Computed values

With r2SCAN, we obtain for an O vacancy in a stack of amorphous Al2O3 between TaN(001) electrodes (3.9 Å from the electrode's outer plane at interface 1, in the amorphous Al2O3, at a site bonded to 4 Al, 8.0×10¹³ per cm²) (remark: one site in one model; includes another atom's leaving its site) a Bader electrons gained by the electrode from the defect of -0.02 and a minimum Al-Al distance across the vacant site of 2.84 angstrom.

With r2SCAN-D4//ωB97X-D3(BJ), we obtain for the reaction AlF(NH₂)(g) → Al(NH₂)(g) + F(g) (remark: not checked against measurements) an energy required to break the bond at T = 0 K of 5.18 eV.

With r2SCAN+rVV10, we obtain for AlN(10-10), with one F on each top Al and one H on each top N, after adsorbing 4.3 HF per nm² (0.93 nm² cell) (remark: a rebuilt layer, which a real surface needn't reach; from a provisional projection) a mean H-N ICOHP for added H bonded to 1 N of -8.81 eV and a mean ICOBI per H–N bond, added H with 1 N neighbors of 0.84.

With ωB97M-V/SMD//B3LYP-D4, we obtain for HCl-induced Sn–O bond scission in Sn(OH)₃-OSi(OH)₃ (a cluster representing tin silicate) in water (3 further explicit waters, etchant at 1 mol/L, its parts already together, a path on which the metal first binds the new group) (remark: this method missed its lab check; includes the metal's uptake of water; the metal may hold too few waters; forms with a further bridge, which can be much lower, were left out) a ΔGPC relative to isolated reactants (T = 25 °C) of -68.6 kJ/mol.

With r2SCAN, we obtain for Zn on Ta's site in TaC (space group Fm-3m) a net Bader charge of zinc of 1.09 e, a Zn site moment, m(Zn) of 0.0 μB, an Ω_rel of -0.3 Å3 and a closest Zn-C contact of 2.26 angstrom.

Calculations on (Be, O)-codoped GaN in the layered hexagonal structure (buckling fixed at zero, 2.08% cation and 2.08% anion substitution, respectively) (stress-free, one quasi-random Ga47BeN47O cell) with r2SCAN+rVV10 yield an effective coordination number of oxygen of 2.5 and a d_mean(O), bond length of 1.825 angstrom.

Calculations on the etch step (*N)2(*NH)SiH + HF(g) → (*N)2SiHF···*NH2 (HF adding across the Si-N back bond (to *NH)) on (0001) face of beta-Si₃N₄ carrying 6.0 NH₂ and 6.0 NH groups per square nanometer (1.50 nm² cell) with RPBE//r2SCAN+rVV10 (remark: not checked against measurements) yield an E_ads = E(surface + reactant) − E(surface) − E(reactant) of -0.47 eV, a product energy relative to the separated reactants of 0.46 eV and a ΔE_rxn (separated reactants → product, best site found) of 0.37 eV.

Calculations on the Al(OH)₂(H₂O)-NHAl(OH)₂(H₂O) + HF₂⁻ + NH₄⁺ reaction (aqueous, Al-N cleavage, AlN cluster model) (3 further explicit waters, etchant at 1 mol/L, its parts already together, a path on which the metal first binds the new group) with r2SCAN-D4/SMD//B3LYP-D4 (remark: this method missed its lab check; includes the metal's uptake of water; the metal may hold too few waters; forms with a further bridge, which can be much lower, were left out) yield a Gibbs free energy of the reactant complex relative to the separated reactants at 25 °C of -16.3 kJ/mol, a Gibbs free energy of the first transition state (Al-F bond formation and H transfer) relative to the separated reactants at 25 °C of 1.1 kJ/mol, a Gibbs free energy at 25 °C of intermediate Int1 (after the metal binds a new ligand other than water, before bond cleavage) referenced to the infinitely separated reactants of -48.2 kJ/mol, a relative free energy of TS2 at 25 °C (Al-F bond formation, separated reactants taken as zero) of -17.0 kJ/mol, a free energy of intermediate 2, with the bond unbroken and a new non-aqua ligand on the metal centre, relative to the isolated reactants at 25 °C of -70.1 kJ/mol and a free energy at 25 °C of the third activated complex (cleavage of the Al-N bond) with the separated reactants taken as zero of -29.9 kJ/mol.